DFT results

compound; symmetry; method; result; experiment
C12H12O4; P21; r2SCAN+rVV10 shifted to the HSE06 gap; "refractive index in the long-wavelength limit 1.88; ε_inf 3.52; optical constant n at 589 nm 2.00; birefringence Δn at long wavelengths 0.557; birefringence at a wavelength of 589 nm 0.785; E_onset (direct absorption, α = 1/μm) 2.81 eV"; -
W3NpRb2O12; R-3m; r2SCAN shifted to the HSE06 gap; "refractive index in the long-wavelength limit 2.15; ε_inf 4.62; optical constant n at 589 nm 2.31; birefringence Δn at long wavelengths 0.146; birefringence at a wavelength of 589 nm 0.242; E_onset (direct absorption, α = 1/μm) 2.49 eV"; -
AlF3; Cmmm; r2SCAN shifted to the HSE06 gap; "refractive index in the long-wavelength limit 1.33; ε_inf 1.76; optical constant n at 589 nm 1.33; birefringence Δn at long wavelengths 0.009; birefringence at a wavelength of 589 nm 0.009; Abbe's number 150"; AlF3 (R-3c): refractive index 1.38 (average index)
Pt2CuS4; P2/m; r2SCAN shifted to the HSE06 gap; "refractive index in the long-wavelength limit 3.84; ε_inf 14.8; optical constant n at 589 nm 4.84; birefringence Δn at long wavelengths 0.755; birefringence at a wavelength of 589 nm 1.103; E_onset (direct absorption, α = 1/μm) 1.41 eV"; -
Ca4Ru2O9; P21/c; r2SCAN shifted to the HSE06 gap; "refractive index in the long-wavelength limit 2.36; ε_inf 5.58; optical constant n at 589 nm 2.57; birefringence Δn at long wavelengths 0.039; birefringence at a wavelength of 589 nm 0.058; E_onset (direct absorption, α = 1/μm) 2.72 eV"; -
LaAu2(SO4)4; C2/m; r2SCAN shifted to the HSE06 gap; "refractive index in the long-wavelength limit 1.80; ε_inf 3.25; optical constant n at 589 nm 1.93; birefringence Δn at long wavelengths 0.215; birefringence at a wavelength of 589 nm 0.431; E_onset (direct absorption, α = 1/μm) 2.13 eV"; -
CuH2S2O8; P21/c; r2SCAN shifted to the HSE06 gap; "refractive index in the long-wavelength limit 1.58; ε_inf 2.51; optical constant n at 589 nm 1.60; birefringence Δn at long wavelengths 0.043; birefringence at a wavelength of 589 nm 0.049; Abbe's number 46"; -
ScSrLiCl6; P-31c; r2SCAN+rVV10 shifted to the HSE06 gap; "refractive index in the long-wavelength limit 1.74; ε_inf 3.02; optical constant n at 589 nm 1.77; birefringence Δn at long wavelengths 0.005; birefringence at a wavelength of 589 nm 0.005; Abbe's number 37"; -
Al3YCaO7; P21; r2SCAN shifted to the HSE06 gap; "refractive index in the long-wavelength limit 1.71; ε_inf 2.93; optical constant n at 589 nm 1.73; birefringence Δn at long wavelengths 0.012; birefringence at a wavelength of 589 nm 0.014; Abbe's number 55"; -
Fe2BaI8; C2/m; r2SCAN+U+rVV10 shifted to the HSE06 gap; "refractive index in the long-wavelength limit 2.13; ε_inf 4.55; optical constant n at 589 nm 2.48; birefringence Δn at long wavelengths 0.102; birefringence at a wavelength of 589 nm 0.218; E_onset (direct absorption, α = 1/μm) 2.33 eV"; -
NiZnGeO4; P4122; r2SCAN+U shifted to the HSE06 gap; "refractive index in the long-wavelength limit 1.93; ε_inf 3.72; optical constant n at 589 nm 1.96; birefringence Δn at long wavelengths 0.002; birefringence at a wavelength of 589 nm 0.002; Abbe's number 39"; -
TiFeO3; Cmcm; r2SCAN+U shifted to the HSE06 gap; "refractive index in the long-wavelength limit 1.93; ε_inf 3.74; optical constant n at 589 nm 2.00; birefringence Δn at long wavelengths 0.129; birefringence at a wavelength of 589 nm 0.123; E_onset (direct absorption, α = 1/μm) 2.99 eV"; TiFeO3 (ilmenite, R-3): refractive index 2.7 (at 589 nm, in the basal plane)
Mg3BiSb; P-1; r2SCAN+rVV10 shifted to the HSE06 gap; "refractive index in the long-wavelength limit 3.08; ε_inf 9.48; optical constant n at 589 nm 3.75; birefringence Δn at long wavelengths 0.069; birefringence at a wavelength of 589 nm 0.238; E_onset (direct absorption, α = 1/μm) 1.72 eV"; -
Mg30CuCaO32; P4/mmm; r2SCAN shifted to the HSE06 gap; "refractive index in the long-wavelength limit 1.65; ε_inf 2.73; optical constant n at 589 nm 1.66; birefringence Δn at long wavelengths 0.009; birefringence at a wavelength of 589 nm 0.011; Abbe's number 75"; -
YSeF; R-3m; r2SCAN shifted to the HSE06 gap; "refractive index in the long-wavelength limit 2.23; ε_inf 4.99; optical constant n at 589 nm 2.36; birefringence Δn at long wavelengths 0.134; birefringence at a wavelength of 589 nm 0.137; Abbe's number 12"; -
K3AcB2O6; P-3m1; r2SCAN shifted to the HSE06 gap; "refractive index in the long-wavelength limit 1.62; ε_inf 2.63; optical constant n at 589 nm 1.64; birefringence Δn at long wavelengths 0.027; birefringence at a wavelength of 589 nm 0.029; Abbe's number 57"; -
C14H18Cl2CrN2; P-1; r2SCAN+rVV10 shifted to the HSE06 gap; "refractive index in the long-wavelength limit 1.72; ε_inf 2.97; optical constant n at 589 nm 1.75; birefringence Δn at long wavelengths 0.208; birefringence at a wavelength of 589 nm 0.229; Abbe's number 32"; -
Mg3K4F10; I4/mmm; r2SCAN shifted to the HSE06 gap; "refractive index in the long-wavelength limit 1.40; ε_inf 1.97; optical constant n at 589 nm 1.41; birefringence Δn at long wavelengths 0.000; birefringence at a wavelength of 589 nm 0.000; Abbe's number 120"; -
alpha-Al2ZnS4; -; r2SCAN shifted to the HSE06 gap; "refractive index in the long-wavelength limit 2.40; ε_inf 5.74; optical constant n at 589 nm 2.48; Abbe's number 23; E_onset (direct absorption, α = 1/μm) 3.65 eV; calculated onset energy in excess of the band gap Eg 0.21 eV"; -
ZnBiO2I; P21/m; r2SCAN shifted to the HSE06 gap + spin-orbit coupling; "refractive index in the long-wavelength limit 2.29; ε_inf 5.23; optical constant n at 589 nm 2.42; birefringence Δn at long wavelengths 0.135; birefringence at a wavelength of 589 nm 0.165; Abbe's number 12"; -
C24H22Cl6N6O4Zn; C2; r2SCAN+rVV10 shifted to the HSE06 gap; "refractive index in the long-wavelength limit 1.72; ε_inf 2.95; optical constant n at 589 nm 1.75; birefringence Δn at long wavelengths 0.183; birefringence at a wavelength of 589 nm 0.201; Abbe's number 31"; -
ZrTa(PO4)3; R3c; r2SCAN shifted to the HSE06 gap; "refractive index in the long-wavelength limit 1.69; ε_inf 2.84; optical constant n at 589 nm 1.71; birefringence Δn at long wavelengths 0.009; birefringence at a wavelength of 589 nm 0.010; Abbe's number 38"; -
Rb3Cu2MgCl9; P-3m1; r2SCAN shifted to the HSE06 gap; "refractive index in the long-wavelength limit 2.75; ε_inf 7.54; optical constant n at 589 nm 0.83; birefringence Δn at long wavelengths 0.607; birefringence at a wavelength of 589 nm 1.277; E_onset (direct absorption, α = 1/μm) 1.10 eV"; -
Rb3BS3; P21/c; r2SCAN+rVV10 shifted to the HSE06 gap; "refractive index in the long-wavelength limit 1.85; ε_inf 3.43; optical constant n at 589 nm 1.91; birefringence Δn at long wavelengths 0.086; birefringence at a wavelength of 589 nm 0.103; Abbe's number 21"; -
TiAg2Te3; C2/m; r2SCAN+rVV10 shifted to the HSE06 gap; "refractive index in the long-wavelength limit 3.99; ε_inf 15.9; optical constant n at 589 nm 3.83; birefringence Δn at long wavelengths 0.497; birefringence at a wavelength of 589 nm 1.281; E_onset (direct absorption, α = 1/μm) 0.88 eV"; -
C28H18N4O2; P-1; r2SCAN+rVV10 shifted to the HSE06 gap; "refractive index in the long-wavelength limit 1.96; ε_inf 3.83; optical constant n at 589 nm 2.81; birefringence Δn at long wavelengths 0.560; birefringence at a wavelength of 589 nm 2.301; E_onset (direct absorption, α = 1/μm) 2.09 eV"; -
TlH2I; Pmmn; r2SCAN shifted to the HSE06 gap + spin-orbit coupling; "refractive index in the long-wavelength limit 2.26; ε_inf 5.10; optical constant n at 589 nm 2.45; birefringence Δn at long wavelengths 0.203; birefringence at a wavelength of 589 nm 0.302; Abbe's number 7.6"; -
BeHg3Te4; P-43m; r2SCAN+rVV10 shifted to the HSE06 gap; "refractive index in the long-wavelength limit 3.23; ε_inf 10.4; optical constant n at 589 nm 4.01; E_onset (direct absorption, α = 1/μm) 0.96 eV; calculated onset energy in excess of the band gap Eg 0.03 eV; E_onset (direct absorption, α = 10/μm) 2.06 eV"; -
UCmO4; R-3m; r2SCAN+U shifted to the HSE06 gap; "refractive index in the long-wavelength limit 2.28; ε_inf 5.19; optical constant n at 589 nm 2.36; birefringence Δn at long wavelengths 0.143; birefringence at a wavelength of 589 nm 0.158; Abbe's number 17"; -
NpLi2KI6; R3; r2SCAN+rVV10 shifted to the HSE06 gap; "refractive index in the long-wavelength limit 1.89; ε_inf 3.56; optical constant n at 589 nm 1.93; birefringence Δn at long wavelengths 0.007; birefringence at a wavelength of 589 nm 0.011; Abbe's number 27"; -
Tl2RaBr8; C2/m; r2SCAN+rVV10 shifted to the HSE06 gap; "refractive index in the long-wavelength limit 2.01; ε_inf 4.05; optical constant n at 589 nm 2.17; birefringence Δn at long wavelengths 0.152; birefringence at a wavelength of 589 nm 0.186; E_onset (direct absorption, α = 1/μm) 2.49 eV"; -
Se2S; P1; r2SCAN+rVV10 shifted to the HSE06 gap; "refractive index in the long-wavelength limit 2.50; ε_inf 6.26; optical constant n at 589 nm 2.91; birefringence Δn at long wavelengths 0.604; birefringence at a wavelength of 589 nm 0.991; E_onset (direct absorption, α = 1/μm) 2.16 eV"; -